DFT results

r²SCAN+rVV10 run on clean W(110) surface, reaction Hf(MeCp)2Me2 → C14H19Hf* + H* (by C-H scission; Hf(MeCp)2Me2 = dimethylbis(methylcyclopentadienyl)hafnium) at a full inhibitor layer of acetylacetone (enol) (bound by Hacac → C5H7O2* + ½ H2; 2.7 per nm²), slab cell with a surface area of 1.48 nm² finished: Bader charge of the reacting W atom at the transition state = 0.22 e, Bader charge of the reacting C atom at the transition state = -0.14 e, Bader charge of the reacting H atom at the transition state = -0.27 e